First-principles data

wurtzite GaN (P63mc), Si on N's site, net spin 0 μB at charge +5 and 1 μB at charge +4 / HISS (remark: it has rearranged away from the named sites; one charge is never the lowest (negative U); the same atoms are lower as another defect; an unsure charge correction; such values missed their lab check) / vertical emission energy for recombination of a conduction band electron with the defect in charge state +5 1.74 eV / vertical excitation energy from the defect level to the CBM, initial charge state +4 3.76 eV / classical (Franck-Condon) emission energy for radiative hole capture at charge +4 0.30 eV / Franck-Condon photoionization energy for hole release from charge +5 2.32 eV
monoclinic HfO2 (P21/c), Al on Hf's site next to interstitial H, net spin 1 μB at charge +1 and 0 μB at charge 0 / DFT-HSE06 (remark: the same atoms are lower as another defect; such energies were too low in their lab check) / vertical emission energy for recombination of a conduction band electron with the defect in charge state +1 3.97 eV
monoclinic zirconium oxide, Re on the Zr site (Re_Zr), overall spin moment 1 μB when the defect charge is +2, 2 μB when it is +1 / DFT-r2SCAN (remark: the host also self-traps holes; such energies were too low in their lab check) / classical (Franck-Condon) emission energy for radiative hole capture at charge +1 0.61 eV / Franck-Condon photoionization energy for hole release from charge +2 2.36 eV
low quartz (silicon(IV) oxide), complex formed by Mg on the Si site and Sn on the Si site (Mg_Si–Sn_Si), overall spin moment 1 μB when the defect charge is +1, 0 μB when it is 0 / DFT-r2SCAN (remark: it has rearranged away from the named sites; the same atoms are lower as another defect; such energies were too low in their lab check) / vertical emission energy for recombination of a conduction band electron with the defect in charge state +1 4.06 eV / Franck-Condon photoionization energy for hole release from charge +1 2.55 eV
beta-Si3N4 (P63/m), Os on Si's site, net spin 0 μB at charge 0 and 1 μB at charge -1 / HISS (remark: such values missed their lab check) / vertical emission energy for recombination of a conduction band electron with the defect in charge state 0 1.88 eV / vertical excitation energy from the defect level to the CBM, initial charge state -1 3.62 eV / classical (Franck-Condon) emission energy for radiative hole capture at charge -1 3.00 eV / Franck-Condon photoionization energy for hole release from charge 0 4.75 eV
beta-gallia, missing Ga atom (v_Ga), 4-fold O-coordinated Ga site, mean distance 1.84 Å, total magnetic moment 2 μB for q = -1 and 1 μB for q = -2, metastable configuration for q = -2 / DFT-r2SCAN (remark: one charge is never the lowest (negative U); the host also self-traps holes; such energies were too low in their lab check) / classical (Franck-Condon) emission energy for radiative hole capture at charge -2 0.47 eV / Franck-Condon photoionization energy for hole release from charge -1 2.14 eV
4H-carborundum (P6_3mc), interstitial Ir (Ir_i), overall spin moment 1 μB when the defect charge is 0, 0 μB when it is -1 / HISS (remark: such values missed their lab check) / vertical emission energy for recombination of a conduction band electron with the defect in charge state 0 0.67 eV / vertical excitation energy from the defect level to the CBM, initial charge state -1 2.01 eV / classical (Franck-Condon) emission energy for radiative hole capture at charge -1 1.67 eV / Franck-Condon photoionization energy for hole release from charge 0 3.01 eV
diamond cubic elemental silicon, interstitial Zn (Zn_i), overall spin moment 1 μB when the defect charge is +1, 0 μB when it is 0 / DD-r²SCAN (remark: such values missed their lab check) / vertical emission energy for recombination of a conduction band electron with the defect in charge state +1 0.47 eV / vertical excitation energy from the defect level to the CBM, initial charge state 0 0.49 eV / classical (Franck-Condon) emission energy for radiative hole capture at charge 0 0.65 eV / Franck-Condon photoionization energy for hole release from charge +1 0.67 eV
InGaZnO4 (P2/m), vacancy of O next to a vacancy of Zn, with its cations ordered, on the O site with 2 Ga + 2 Zn neighbours at a mean 1.99 Å, net spin 1 μB at charge +1 and 0 μB at charge 0 / HISS (remark: one charge is never the lowest (negative U); such values missed their lab check) / vertical emission energy for recombination of a conduction band electron with the defect in charge state +1 1.64 eV / Franck-Condon photoionization energy for hole release from charge +1 2.41 eV
bixbyite indium sesquioxide (Ia-3), vanadium on the In site, at the In site with 6 O neighbors (average distance 2.19 Å), spin moment 1 μB in the +1 charge state and 2 μB in the 0 charge state / HISS (remark: the host also self-traps holes; such values missed their lab check) / classical (Franck-Condon) emission energy for radiative hole capture at charge 0 1.18 eV
α-aluminium oxide, Ca on the Al site (Ca_Al), overall spin moment 1 μB when the defect charge is 0, 0 μB when it is -1 / DFT-r2SCAN (remark: such energies were too low in their lab check) / vertical emission energy for recombination of a conduction band electron with the defect in charge state 0 5.80 eV / Franck-Condon photoionization energy for hole release from charge 0 1.35 eV
wurtzite aluminium nitride, missing N atom (v_N), overall spin moment 1 μB when the defect charge is 0, 0 μB when it is -1 / HISS (remark: the spin is unsure; such values missed their lab check) / vertical emission energy for recombination of a conduction band electron with the defect in charge state 0 0.32 eV / vertical excitation energy from the defect level to the CBM, initial charge state -1 2.11 eV / classical (Franck-Condon) emission energy for radiative hole capture at charge -1 4.51 eV / Franck-Condon photoionization energy for hole release from charge 0 6.29 eV
zincblende Si0.5Ge0.5, Rh on the Si site (Rh_Si), ordered compound, not a random alloy, M_tot(q = 0) = 1 μB, M_tot(q = -1) = 0 μB / HISS (remark: the same atoms are lower as another defect; such values missed their lab check) / vertical emission energy for recombination of a conduction band electron with the defect in charge state 0 0.22 eV / vertical excitation energy from the defect level to the CBM, initial charge state -1 0.63 eV / classical (Franck-Condon) emission energy for radiative hole capture at charge -1 0.72 eV / Franck-Condon photoionization energy for hole release from charge 0 1.13 eV
ordered Hf0.5Zr0.5O2 (Pc), missing O atom (v_O), O site, 2 Hf + 2 Zr neighbours at a mean 2.19 Å, net moment 1 μB at charge +1 and 0 μB at charge 0, metastable form at charge +1 / DD-r²SCAN (remark: such values missed their lab check) / vertical emission energy for recombination of a conduction band electron with the defect in charge state +1 1.10 eV / vertical excitation energy from the defect level to the CBM, initial charge state 0 3.08 eV
A-type lanthanum(III) oxide, interstitial H (H_i), overall spin moment 0 μB when the defect charge is +1, 1 μB when it is 0 / HISS (remark: one charge is never the lowest (negative U); the host also self-traps holes; such values missed their lab check) / classical (Franck-Condon) emission energy for radiative hole capture at charge 0 4.37 eV
diamond (carbon), Cu on a lattice site (Cu_C), overall spin moment 2 μB when the defect charge is -1, 1 μB when it is -2 / DFT-HSE06 (remark: such energies were too low in their lab check) / vertical emission energy for recombination of a conduction band electron with the defect in charge state -1 1.15 eV / vertical excitation energy from the defect level to the CBM, initial charge state -2 1.45 eV / classical (Franck-Condon) emission energy for radiative hole capture at charge -2 3.85 eV / Franck-Condon photoionization energy for hole release from charge -1 4.14 eV